First-principles data

Q: What does r2SCAN+rVV10 give for Rb2Li2ThTe4 (space group C2/m)?
A: The nearest-neighbour Li–Te distance is 2.77 angstrom, the nearest-neighbour Th–Te distance is 3.13 angstrom and the nearest-neighbour Rb–Te distance is 3.69 angstrom.